{"formula": "non-crystalline SiO2 with F, in reconstructed form", "case": "one impact of a neutral 50 eV Ar atom, 30° off-normal incidence, trajectory 1.24 Å from O 2.6 Å beneath the top and 1.90 Å from Si 4.0 Å beneath the top, 0 K substrate, depths referenced to the uppermost host atom, positive downward, negative above it", "xc": "r2SCAN molecular dynamics", "remark": "one trajectory, not a mean; a learned potential made the glass", "E_kin of the projectile at 0.8 fs [eV]": 50.02, "E_kin of the projectile at 5 fs [eV]": 49.99, "E_kin of the projectile at 9.2 fs [eV]": 49.79, "E_kin of the projectile at 13.4 fs [eV]": 49.40, "E_kin of the projectile at 17.6 fs [eV]": 48.99, "E_kin of the projectile at 21.9 fs [eV]": 48.03}
{"formula": "(2×1)-reconstructed silicon (100) surface with one bromine atom bonded to each dimer atom", "case": "one impact of a neutral 50 eV Ar atom, normal incidence, aimed 0.1 Å from the highest Si atom, on a line passing 0.77 Å from an Br 2.1 Å above the top and 0.10 Å from an Si at the top, slab at 0 K, depths below the host's highest atom, negative above it", "xc": "r2SCAN molecular dynamics", "remark": "one trajectory, not a mean", "E_kin of the projectile at 24.8 fs [eV]": 17.90, "E_kin of the projectile at 31.5 fs [eV]": 19.41, "E_kin of the projectile at 56.5 fs [eV]": 4.94, "E_kin of the projectile at 83.8 fs [eV]": 4.25, "E_kin of the projectile at 118.8 fs [eV]": 3.37, "E_kin of the projectile at 148.8 fs [eV]": 3.71}